Calculated properties

- alpha-strontium disilicide: PBE+D3(BJ) calculated occupied-unoccupied gap 0.000 eV
- Ag3ClBr2 (P-3m1, #164), point defect Hg_Ag (next to 3 Br and 3 Cl), site fraction 1/12: revPBE+D3(BJ) calculated occupied-unoccupied gap 0.000 eV